DFT results

half-Heusler TaFeSb(110) (space group F4̄3m, no. 216), 6.2 Å thick film
functional: r2SCAN meta-GGA
mean nearest-neighbour (NN) spacing: 2.484 Å
distance between the top and bottom atomic planes of the slab: 4.484 Å
smallest interatomic separation: 2.430 Å

ordered Cd₀.₅Zn₀.₅S₀.₅Se₀.₅(112̄0) (space group P3m1, no. 156), 8.1 Å thick film
functional: DFT (PBEsol)
mean nearest-neighbour (NN) spacing: 2.361 Å
distance between the top and bottom atomic planes of the slab: 6.480 Å
smallest interatomic separation: 2.242 Å

InGa₂P₂As, (100) thin film, slab thickness of about 8 Å, indexed in the ordered cell, As atoms nearest the surface replaced with N
functional: DFT (PBE)
mean nearest-neighbour (NN) spacing: 2.276 Å
vertical distance between the top and bottom atoms: 6.399 Å
separation between a replacement atom and the closest atom in the rest of the thin film: 1.905 Å

anatase HfO₂(100), 7.9 Å thick film
functional: DFT (PBEsol)
mean nearest-neighbour (NN) spacing: 1.980 Å
distance between the top and bottom atomic planes of the slab: 6.195 Å
smallest interatomic separation: 1.926 Å

wurtzite CdS(101̄0), 10.9 Å thick film
functional: DFT (PBE)
mean nearest-neighbour (NN) spacing: 2.504 Å
distance between the top and bottom atomic planes of the slab: 8.878 Å
smallest interatomic separation: 2.433 Å

InSb3Se3Te3 (space group Cm), sheet, 2 layers
functional: PBE+D3(BJ)
mean nearest-neighbour (NN) spacing: 2.852 Å
vertical distance between the top and bottom atoms: 16.98 Å
average interlayer spacing: 9.682 Å

C40 NbSi₂(0001), 8.8 Å thick film
functional: DFT (PBE)
mean nearest-neighbour (NN) spacing: 2.581 Å
distance between the top and bottom atomic planes of the slab: 6.648 Å
smallest interatomic separation: 2.557 Å

VO₂(R), (100) facet, 13.6 Å thick film
functional: DFT-LDA
mean nearest-neighbour (NN) spacing: 1.834 Å
distance between the top and bottom atomic planes of the slab: 13.30 Å
smallest interatomic separation: 1.733 Å

Pt₂B(101̄0) (space group P6₃/mmc, no. 194), 5.1 Å thick film
functional: DFT (PBE)
mean nearest-neighbour (NN) spacing: 2.069 Å
distance between the top and bottom atomic planes of the slab: 4.037 Å
smallest interatomic separation: 2.063 Å

wurtzite CdTe (space group P63mc), (10-10) surface, 8.1 Å film
functional: DFT (PBE)
mean nearest-neighbour (NN) spacing: 2.798 Å
distance between the top and bottom atomic planes of the slab: 5.977 Å
smallest interatomic separation: 2.752 Å

cuprite Cu₂O(111), 9.8 Å thick film
functional: DFT (PBEsol)
mean nearest-neighbour (NN) spacing: 1.840 Å
distance between the top and bottom atomic planes of the slab: 8.723 Å
smallest interatomic separation: 1.818 Å

HfSTe (space group P3m1), sheet, 3 layers
functional: PBE+D3(BJ)
mean nearest-neighbour (NN) spacing: 2.651 Å
vertical distance between the top and bottom atoms: 15.61 Å
average interlayer spacing: 6.089 Å

Ni4GeSi (space group Pmn21), (100) surface, 3.7 Å film
functional: DFT (PBEsol)
mean nearest-neighbour (NN) spacing: 2.357 Å
distance between the top and bottom atomic planes of the slab: 2.406 Å
smallest interatomic separation: 2.290 Å

CuZn(101̄0) (space group R3̄m, no. 166), 5.3 Å thick film
functional: DFT (PBEsol)
mean nearest-neighbour (NN) spacing: 2.477 Å
distance between the top and bottom atomic planes of the slab: 4.515 Å
smallest interatomic separation: 2.438 Å

MgInAlO₄(112̄0) (space group R3m, no. 160), 6.6 Å thick film
functional: DFT (PBE)
mean nearest-neighbour (NN) spacing: 1.920 Å
distance between the top and bottom atomic planes of the slab: 5.282 Å
smallest interatomic separation: 1.784 Å

PdTeSe (space group P3m1), (11-20) surface, 3.9 Å film
functional: r2SCAN meta-GGA
mean nearest-neighbour (NN) spacing: 2.511 Å
distance between the top and bottom atomic planes of the slab: 2.534 Å
smallest interatomic separation: 2.503 Å

AlN, (110) film, about 9 Å thick, with In for the outermost Al
functional: DFT (PBEsol)
mean nearest-neighbour (NN) spacing: 2.003 Å
vertical distance between the top and bottom atoms: 7.758 Å
separation between a replacement atom and the closest atom in the rest of the thin film: 2.050 Å

TiTaAl₄(010) (space group Amm2, no. 38), 3.9 Å thick film
functional: DFT (PBE)
mean nearest-neighbour (NN) spacing: 2.702 Å
distance between the top and bottom atomic planes of the slab: 2.257 Å
smallest interatomic separation: 2.610 Å

TaSnSe4 (space group P2/m), sheet, 1 layer
functional: PBE+D3(BJ)
mean nearest-neighbour (NN) spacing: 2.625 Å
vertical distance between the top and bottom atoms: 3.145 Å
lattice parameter a: 3.646 Å
unit-cell edge length b: 6.747 Å

AuO2, (001) film, about 7 Å thick, with Ag for the outermost Au
functional: DFT (PBEsol)
mean nearest-neighbour (NN) spacing: 2.076 Å
vertical distance between the top and bottom atoms: 5.654 Å
separation between a replacement atom and the closest atom in the rest of the thin film: 2.111 Å

Ti₆GaAl₅(001) (space group C2/m, no. 12), 11.8 Å thick film
functional: DFT (PBEsol)
mean nearest-neighbour (NN) spacing: 2.764 Å
distance between the top and bottom atomic planes of the slab: 9.850 Å
smallest interatomic separation: 2.751 Å

Sr₃P₄(010) (space group Fdd2, no. 43), 8.6 Å thick film
functional: r2SCAN meta-GGA
mean nearest-neighbour (NN) spacing: 2.580 Å
distance between the top and bottom atomic planes of the slab: 7.073 Å
smallest interatomic separation: 2.218 Å

W (space group Im-3m), (111) surface, 4.6 Å film
functional: DFT (PBEsol)
mean nearest-neighbour (NN) spacing: 2.481 Å
distance between the top and bottom atomic planes of the slab: 3.130 Å
smallest interatomic separation: 2.423 Å

NiAu(101̄0) (space group R3̄m, no. 166), 4.1 Å thick film
functional: DFT (PBE)
mean nearest-neighbour (NN) spacing: 2.509 Å
distance between the top and bottom atomic planes of the slab: 2.753 Å
smallest interatomic separation: 2.344 Å

ZrTiN (space group Cmmm), (100) surface, 13.9 Å film
functional: DFT (PBEsol)
mean nearest-neighbour (NN) spacing: 2.118 Å
distance between the top and bottom atomic planes of the slab: 12.90 Å
smallest interatomic separation: 1.999 Å

CeFeSi(100) (space group P4/nmm, no. 129), 8.0 Å thick film
functional: DFT (PBEsol)
mean nearest-neighbour (NN) spacing: 2.390 Å
distance between the top and bottom atomic planes of the slab: 6.241 Å
smallest interatomic separation: 2.308 Å

IrPtGe₂(100) (space group Pmn2₁, no. 31), 3.6 Å thick film
functional: DFT-LDA
mean nearest-neighbour (NN) spacing: 2.445 Å
distance between the top and bottom atomic planes of the slab: 2.637 Å
smallest interatomic separation: 2.445 Å

CoNiCu₂(110) (space group Pmmm, no. 47), 8.1 Å thick film
functional: DFT (PBEsol)
mean nearest-neighbour (NN) spacing: 2.387 Å
distance between the top and bottom atomic planes of the slab: 6.165 Å
smallest interatomic separation: 2.268 Å

Ba₂LaNbO₆(010) (space group C2/m, no. 12), 6.1 Å thick film
functional: DFT (PBEsol)
mean nearest-neighbour (NN) spacing: 2.126 Å
distance between the top and bottom atomic planes of the slab: 4.917 Å
smallest interatomic separation: 1.822 Å

WGeSi (space group I4mm), (110) surface, 6.9 Å film
functional: DFT (PBEsol)
mean nearest-neighbour (NN) spacing: 2.544 Å
distance between the top and bottom atomic planes of the slab: 5.008 Å
smallest interatomic separation: 2.487 Å

Ag₂F(112̄0) (space group P3̄m1, no. 164), 4.3 Å thick film
functional: DFT-LDA
mean nearest-neighbour (NN) spacing: 2.356 Å
distance between the top and bottom atomic planes of the slab: 2.977 Å
smallest interatomic separation: 2.296 Å

ordered Ta₀.₅Nb₀.₅C(112̄0) (space group P6̄m2, no. 187), 6.1 Å thick film
functional: DFT (PBEsol)
mean nearest-neighbour (NN) spacing: 2.099 Å
distance between the top and bottom atomic planes of the slab: 4.416 Å
smallest interatomic separation: 2.027 Å